Calculated properties

[SevenNet-0 (machine-learned potential)] sulfur (S) in P3_121, substitutional Br (BrS), on 1 of 27 sublattice sites: energy of substitution = 0.3 eV
[SevenNet-l3i5 (machine-learned potential)] PbSiGe2 in P-4m2, Sb substituting for Si, 1 in 8: energy of substitution = 0.3 eV
[LDA] N4Nb2TaTi in P3m1, Bi dopant on a Ta site (BiTa), on 1 of 4 sublattice sites (remark: doubtful: it includes the strain energy of another functional's geometry): energy of substitution = 7.3 eV
[PET-OMat-S (machine-learned potential)] HfO2 in P42/nmc, Ti substituting for Hf, 1 in 8: energy of substitution = 1.8 eV
[PBEsol] Al6TiW in C2/m, Ga dopant on an Al site (GaAl) (next to 8 Al, 2 Ti and 2 W), on 1 of 18 sublattice sites: energy of substitution = 0.0 eV
[PBEsol] strontium gallium tantalate (Sr2GaTaO6) in I4/m, F dopant on an O site (FO) (4-fold site), on 1 of 18 sublattice sites: energy of substitution = 1.6 eV
[PBE] ordered InGa0.5Al0.5O3 in P-6m2, Cd dopant on a Ga site (CdGa), on 1 of 4 sublattice sites (remark: doubtful: it includes the strain energy of another functional's geometry): energy of substitution = 3.9 eV
[PET-OMat-S (machine-learned potential)] Si3Ti2Zr3 in P6_3/mcm, Nb dopant on a Zr site (NbZr), on 1 of 12 sublattice sites: energy of substitution = 0.4 eV
[SevenNet-0 (machine-learned potential)] sodium tetraselenophosphate (Na3PSe4) in P-42_1c, Ge dopant on a P site (GeP), on 1 of 4 sublattice sites: energy of substitution = -0.3 eV
[PET-OMAD-S (machine-learned potential)] Mg2HgSeTe2 in I-4m2, Bi substituting for Hg, 1 in 5: energy of substitution = 0.8 eV
[MACE-MPA-0 (machine-learned potential)] Ba2LaCu3O7 in Pmmm, S substituting for O (site 4 of 4), 1 in 14: energy of substitution = 2.7 eV
[r2SCAN] SiSn in Cm, B substituting for Si (site 5 of 5), 1 in 15 (remark: doubtful): energy of substitution = 1.0 eV
[PBEsol] InAl3N4 in P3m1, Zn substituting for Al (site 1 of 3), 1 in 12: energy of substitution = 4.1 eV
[PET-MAD-S 1.6 (machine-learned potential)] ordered Hf0.5Ti0.5NiSn in Pmn2_1, As dopant on a Sn site (AsSn) (next to 4 Hf, 4 Ni and 2 Ti), on 1 of 8 sublattice sites: energy of substitution = -0.4 eV
[PBEsol] aluminum tantalate (AlTaO4) in I4_1md, Sn dopant on an Al site (SnAl), on 1 of 6 sublattice sites (remark: doubtful: it includes the strain energy of another functional's geometry): energy of substitution = 5.0 eV
[PBEsol] ordered Ta0.25Nb0.75N in P-6m2, F dopant on a N site (FN) (next to 3 Nb and 3 Ta), on 1 of 16 sublattice sites: energy of substitution = 2.5 eV
[rev-vdW-DF2] TiMoS2Te2 in P3m1, In substituting for Ti, 1 in 4: energy of substitution = 3.0 eV
[PBE] In2Ga5P5As2 in Cm, S substituting for As (site 2 of 2), 1 in 6 (remark: doubtful): energy of substitution = 0.3 eV
[SevenNet-l3i5 (machine-learned potential)] MoN2Nb in P-3m1, In dopant on a Mo site (InMo), on 1 of 8 sublattice sites: energy of substitution = 0.7 eV
[r2SCAN] MoN2Ta in P3, vanadium dopant on a Mo site (site 2 of 3), on 1 of 9 sublattice sites: energy of substitution = -2.0 eV
[BLYP] HfPtSi in Pnma, Ag substituting for Pt, 1 in 8 (remark: doubtful: it includes the strain energy of another functional's geometry): energy of substitution = 2.3 eV
[PBE] Ge3Si2Sn in P3m1, Bi dopant on a Sn site (BiSn), on 1 of 4 sublattice sites (remark: doubtful: it includes the strain energy of another functional's geometry): energy of substitution = 0.8 eV
[PBE] lithium nitride (Li3N) in P6/mmm, Se dopant on a N site (SeN), +1% biaxial strain in the (0001) plane, 1/8 doping: energy of substitution = -0.5 eV
[LDA] InGaAl2O6 in R3, Si substituting for In, 1 in 4 (remark: doubtful: it includes the strain energy of another functional's geometry): energy of substitution = -0.1 eV